With DD-r2SCANH with spin-orbit coupling, we obtain for KZn4P3 [R-3m, #166] a DD-r²SCANH direct–fundamental gap difference E$_{g}$,dir − E$_{g}$ of 0.28 eV.
Calculations on Ga$_{10}$Ge$_{2}$O$_{19}$ [P1] with DD-r2SCANH with spin-orbit coupling yield a DD-r²SCANH direct–fundamental gap difference E$_{g}$,dir − E$_{g}$ of 0.00 eV.
Calculations on NaCaLuF6 [Imm2] with DD-r2SCANH with spin-orbit coupling yield a DD-r²SCANH direct–fundamental gap difference E$_{g}$,dir − E$_{g}$ of 0.06 eV.
Calculations on stannite-type copper zinc silicon selenide with DD-r2SCANH with spin-orbit coupling yield a DD-r²SCANH direct–fundamental gap difference E$_{g}$,dir − E$_{g}$ of 0.00 eV.
Calculations on RbCdGeAs$_{2}$ [P-1] with DD-r2SCANH with spin-orbit coupling yield a DD-r²SCANH direct–fundamental gap difference E$_{g}$,dir − E$_{g}$ of 0.10 eV.
Calculations on LaPS [Pnma] with DD-r2SCANH with spin-orbit coupling yield a DD-r²SCANH direct–fundamental gap difference E$_{g}$,dir − E$_{g}$ of 0.40 eV.
With DD-r2SCANH with spin-orbit coupling, we obtain for Sr$_{2}$Bi$_{2}$S$_{5}$ [P-3m1] a DD-r²SCANH direct–fundamental gap difference E$_{g}$,dir − E$_{g}$ of 0.00 eV.
With DD-r2SCANH with spin-orbit coupling, we obtain for CuMg$_{2}$InS$_{4}$ [I-42m] a DD-r²SCANH direct–fundamental gap difference E$_{g}$,dir − E$_{g}$ of 0.00 eV.
With DD-r2SCANH with spin-orbit coupling, we obtain for MoSI [F-43m] a DD-r²SCANH direct–fundamental gap difference E$_{g}$,dir − E$_{g}$ of 0.16 eV.
With DD-r2SCANH with spin-orbit coupling, we obtain for Ag$_{2}$ZnAlF$_{7}$ [Imma] a DD-r²SCANH direct–fundamental gap difference E$_{g}$,dir − E$_{g}$ of 0.04 eV.
Calculations on Ba$_{4}$SnS$_{5}$ [I4] with DD-r2SCANH with spin-orbit coupling yield a DD-r²SCANH direct–fundamental gap difference E$_{g}$,dir − E$_{g}$ of 0.43 eV.
With DD-r2SCANH with spin-orbit coupling, we obtain for Cu2CdSiTeSe3 [Cm] a DD-r²SCANH direct–fundamental gap difference E$_{g}$,dir − E$_{g}$ of 0.00 eV.
With DD-r2SCANH with spin-orbit coupling, we obtain for Cd$_{3}$Te$_{2}$Se [Cc] a DD-r²SCANH direct–fundamental gap difference E$_{g}$,dir − E$_{g}$ of 0.00 eV.
Calculations on orthorhombic scandium tungstate with DD-r2SCANH with spin-orbit coupling yield a DD-r²SCANH direct–fundamental gap difference E$_{g}$,dir − E$_{g}$ of 0.10 eV.
Calculations on Sr$_{3}$Al$_{2}$P$_{4}$ [C2/c] with DD-r2SCANH with spin-orbit coupling yield a DD-r²SCANH direct–fundamental gap difference E$_{g}$,dir − E$_{g}$ of 0.00 eV.
Calculations on aluminum arsenite (AlAsO$_{3}$) [R-3] with DD-r2SCANH with spin-orbit coupling yield a DD-r²SCANH direct–fundamental gap difference E$_{g}$,dir − E$_{g}$ of 0.65 eV.
With DD-r2SCANH with spin-orbit coupling, we obtain for LaNb$_{7}$O$_{12}$ [P2$_{1}$/c] a DD-r²SCANH direct–fundamental gap difference E$_{g}$,dir − E$_{g}$ of 0.00 eV.
Calculations on CaTiGeO$_{5}$ [C2/c] with DD-r2SCANH with spin-orbit coupling yield a DD-r²SCANH direct–fundamental gap difference E$_{g}$,dir − E$_{g}$ of 0.04 eV.
Calculations on rhombohedral neodymium oxyfluoride with DD-r2SCANH (remark: 4f levels left out) yield a DD-r²SCANH direct–fundamental gap difference E$_{g}$,dir − E$_{g}$ of 0.00 eV.
Calculations on CdBe$_{4}$Te$_{5}$ [I-4m2] with DD-r2SCANH with spin-orbit coupling yield a DD-r²SCANH direct–fundamental gap difference E$_{g}$,dir − E$_{g}$ of 0.00 eV.
Calculations on AgHg$_{2}$BS$_{4}$ [Pmn2$_{1}$] with DD-r2SCANH with spin-orbit coupling yield a DD-r²SCANH direct–fundamental gap difference E$_{g}$,dir − E$_{g}$ of 0.00 eV.
Calculations on zinc aluminum selenide (ZnAl$_{2}$Se$_{4}$) [I-4] with DD-r2SCANH with spin-orbit coupling yield a DD-r²SCANH direct–fundamental gap difference E$_{g}$,dir − E$_{g}$ of 0.00 eV.
Calculations on fergusonite erbium niobate with DD-r2SCANH (remark: 4f levels left out) yield a DD-r²SCANH direct–fundamental gap difference E$_{g}$,dir − E$_{g}$ of 0.17 eV.
With DD-r2SCANH with spin-orbit coupling, we obtain for wolframite-type magnesium tungstate [P2/c] a DD-r²SCANH direct–fundamental gap difference E$_{g}$,dir − E$_{g}$ of 0.09 eV.
With DD-r2SCANH with spin-orbit coupling, we obtain for schiavinatoite (NbBO$_{4}$) a DD-r²SCANH direct–fundamental gap difference E$_{g}$,dir − E$_{g}$ of 0.02 eV.
With DD-r2SCANH with spin-orbit coupling, we obtain for NaBa$_{4}$B$_{10}$O$_{18}$ClF$_{2}$ [P2$_{1}$/c] a DD-r²SCANH direct–fundamental gap difference E$_{g}$,dir − E$_{g}$ of 0.00 eV.
With DD-r2SCANH with spin-orbit coupling, we obtain for anti-Ruddlesden–Popper Ca$_{4}$Bi$_{2}$O a DD-r²SCANH direct–fundamental gap difference E$_{g}$,dir − E$_{g}$ of 0.32 eV.
With DD-r2SCANH with spin-orbit coupling, we obtain for CaInO$_{2}$Cl [C2/m] a DD-r²SCANH direct–fundamental gap difference E$_{g}$,dir − E$_{g}$ of 0.29 eV.
Calculations on AgCuAl2O4 [P-6m2] with DD-r2SCANH with spin-orbit coupling yield a DD-r²SCANH direct–fundamental gap difference E$_{g}$,dir − E$_{g}$ of 1.10 eV.
With DD-r2SCANH with spin-orbit coupling, we obtain for NaBa4Al2B8O18Cl3 [P42nm] a DD-r²SCANH direct–fundamental gap difference E$_{g}$,dir − E$_{g}$ of 0.00 eV.
With DD-r2SCANH with spin-orbit coupling, we obtain for Be2Sn2AsP3 [C2] a DD-r²SCANH direct–fundamental gap difference E$_{g}$,dir − E$_{g}$ of 0.17 eV.
With DD-r2SCANH with spin-orbit coupling, we obtain for CdZn2S3 [C2221] a DD-r²SCANH direct–fundamental gap difference E$_{g}$,dir − E$_{g}$ of 0.00 eV.